Within LDA, the (110) surface of CoCuAl [I4mm] (10.0 Å film) is found to have a vacuum work function of 4.97 eV.